Computed values

r2SCAN+D3(BJ)-ATM run on ordered In0.75Ga0.25Se [Cm, No. 8], +3.6% uniaxial strain parallel to [010] finished: V/N = 28.9 A^3/atom